* H2FePO5 (C2/c, #15), N at the O position (next to 2 H), 3.33% N: HSE06 (remark: not the ground state) calculated maximum bandgap in the neighbourhood of the Fermi energy 1.559 eV, calculated HOMO-LUMO energy gap ΔE_HL 1.559 eV, net spin magnetization integrated over the cell 29 Bohr magnetons, highest spin moment of any atom 4.180 Bohr magnetons
* Al2Se2Te (I41md, #109), Bi at the Se position, 1 in 16: TM calculated maximum bandgap in the neighbourhood of the Fermi energy 1.732 eV, calculated HOMO-LUMO energy gap ΔE_HL 0.299 eV
* zinc sulfide (Cm, #8): LDA calculated maximum bandgap in the neighbourhood of the Fermi energy 2.066 eV, calculated HOMO-LUMO energy gap ΔE_HL 2.066 eV; vs experiment: ZnS (phase not stated): band gap = 3.66 eV (300 K)
* CaTi2O4-type magnesium aluminate: PBE0 calculated maximum bandgap in the neighbourhood of the Fermi energy 7.942 eV, calculated HOMO-LUMO energy gap ΔE_HL 7.942 eV